Calculated properties

La$_2$TaIr$_3$ [R-3m] by r2SCAN meta-GGA → Drude plasma frequency 4.84 eV, √⟨v_F²⟩ 5.78 ×10⁵ m/s, interconnect figure of merit ρλ 12.6 ×10⁻¹⁶ Ω m², min. plasma freq. 4.65 eV, ħω_p (max) 5.19 eV, best-axis ρλ 11.3 ×10⁻¹⁶ Ω m²
Y$_2$FeGa$_8$ [P4/mmm] by r2SCAN meta-GGA → Drude plasma frequency 3.67 eV, √⟨v_F²⟩ 5.45 ×10⁵ m/s, interconnect figure of merit ρλ 21.5 ×10⁻¹⁶ Ω m², min. plasma freq. 3.55 eV, ħω_p (max) 3.72 eV, best-axis ρλ 20.7 ×10⁻¹⁶ Ω m²
LaRuZn4 [Pmma] by r2SCAN meta-GGA → Drude plasma frequency 3.67 eV, √⟨v_F²⟩ 4.62 ×10⁵ m/s, interconnect figure of merit ρλ 17.9 ×10⁻¹⁶ Ω m², min. plasma freq. 2.88 eV, ħω_p (max) 4.01 eV, best-axis ρλ 14.7 ×10⁻¹⁶ Ω m²
La3Ni6Rh2Pt [R-3m] by r2SCAN meta-GGA → Drude plasma frequency 2.27 eV, √⟨v_F²⟩ 2.18 ×10⁵ m/s, interconnect figure of merit ρλ 24.0 ×10⁻¹⁶ Ω m², min. plasma freq. 2.23 eV, ħω_p (max) 2.33 eV, best-axis ρλ 23.5 ×10⁻¹⁶ Ω m²